CuPt-ordered Ga2AsP in R3m by DFT-r2SCAN (remark: signs depend on the cell's orientation) → piezoelectric stress coefficient (e15) 0.12 C/m², piezoelectric stress coefficient (e22) 0.16 C/m², piezoelectric stress coefficient (e31) 0.12 C/m², piezoelectric stress coefficient (e33) -0.22 C/m²
BaAu2SnSe3S in P1 by r²SCAN+rVV10 and r²SCAN (remark: signs depend on the cell's orientation) → piezoelectric stress coefficient (e31) -0.01 C/m², piezoelectric stress coefficient (e32) -0.02 C/m², piezoelectric stress coefficient (e33) 0.05 C/m², piezoelectric stress coefficient (e34) -0.03 C/m², piezoelectric stress coefficient (e35) -0.05 C/m², piezoelectric stress coefficient (e36) 0.01 C/m²
TlTbP2Se6 in P21 by r²SCAN+rVV10 and r²SCAN (remark: signs depend on the cell's orientation) → piezoelectric stress coefficient (e34) -0.07 C/m², piezoelectric stress coefficient (e36) -0.02 C/m²
Na3Ca3GaP4 in P63mc by DFT-r2SCAN (remark: signs depend on the cell's orientation) → piezoelectric stress coefficient (e15) 0.05 C/m², piezoelectric stress coefficient (e31) 0.30 C/m², piezoelectric stress coefficient (e33) -0.62 C/m²
WCa2SrO6 in R3 by DFT-r2SCAN (remark: signs depend on the cell's orientation) → piezoelectric stress coefficient (e11) -0.17 C/m², piezoelectric stress coefficient (e14) 0.13 C/m², piezoelectric stress coefficient (e15) -0.55 C/m², piezoelectric stress coefficient (e22) -0.11 C/m², piezoelectric stress coefficient (e31) -0.31 C/m², piezoelectric stress coefficient (e33) -0.80 C/m²
stannite copper zinc tin sulfide by DFT-r2SCAN (remark: signs depend on the cell's orientation) → piezoelectric stress coefficient (e14) 0.21 C/m², piezoelectric stress coefficient (e36) 0.10 C/m²
Mg4B6O12S in I-43m by DFT-r2SCAN (remark: signs depend on the cell's orientation) → piezoelectric stress coefficient (e14) 0.40 C/m²
CH3LaO7S in P4_3 by r²SCAN+rVV10 and r²SCAN (remark: signs depend on the cell's orientation) → piezoelectric stress coefficient (e14) 0.21 C/m², piezoelectric stress coefficient (e15) 0.20 C/m², piezoelectric stress coefficient (e31) 0.11 C/m², piezoelectric stress coefficient (e33) 0.42 C/m²
AlScCaSiO6 in C2 by DFT-r2SCAN (remark: signs depend on the cell's orientation) → piezoelectric stress coefficient (e34) 0.07 C/m², piezoelectric stress coefficient (e36) -0.08 C/m²
RuSbAs in Pmn2_1 by DFT-r2SCAN (remark: signs depend on the cell's orientation) → piezoelectric stress coefficient (e15) -0.04 C/m², piezoelectric stress coefficient (e24) -0.03 C/m², piezoelectric stress coefficient (e31) -0.18 C/m², piezoelectric stress coefficient (e32) 0.15 C/m², piezoelectric stress coefficient (e33) -0.13 C/m²
V3NbO8 in Cm by r²SCAN+U and HSE06 (remark: signs depend on the cell's orientation) → piezoelectric stress coefficient (e31) -0.21 C/m², piezoelectric stress coefficient (e32) -0.07 C/m², piezoelectric stress coefficient (e33) 0.29 C/m², piezoelectric stress coefficient (e35) -0.02 C/m²
Al2Ag2Se3S in C2 by DFT-r2SCAN (remark: signs depend on the cell's orientation) → piezoelectric stress coefficient (e14) -0.02 C/m², piezoelectric stress coefficient (e16) -0.17 C/m², piezoelectric stress coefficient (e21) -0.20 C/m², piezoelectric stress coefficient (e22) 0.03 C/m², piezoelectric stress coefficient (e23) 0.38 C/m², piezoelectric stress coefficient (e25) 0.16 C/m²
GaCd2CuSe4 in I-42m by r²SCAN+rVV10 and r²SCAN (remark: signs depend on the cell's orientation) → piezoelectric stress coefficient (e14) -0.22 C/m², piezoelectric stress coefficient (e36) -0.10 C/m²
BeMgSi2P4 in I-4 by DFT-r2SCAN (remark: signs depend on the cell's orientation) → piezoelectric stress coefficient (e14) -0.02 C/m², piezoelectric stress coefficient (e15) 0.06 C/m², piezoelectric stress coefficient (e31) 0.01 C/m², piezoelectric stress coefficient (e36) -0.02 C/m²
SnMn2CaO6 in R3 by r²SCAN+U and HSE06 (remark: signs depend on the cell's orientation) → piezoelectric stress coefficient (e11) -0.09 C/m², piezoelectric stress coefficient (e14) -0.23 C/m², piezoelectric stress coefficient (e15) 0.29 C/m², piezoelectric stress coefficient (e22) -0.10 C/m², piezoelectric stress coefficient (e31) 0.24 C/m², piezoelectric stress coefficient (e33) 1.19 C/m²
AuCaBaSb in F-43m by r²SCAN+rVV10 and r²SCAN (remark: signs depend on the cell's orientation) → piezoelectric stress coefficient (e14) 0.16 C/m²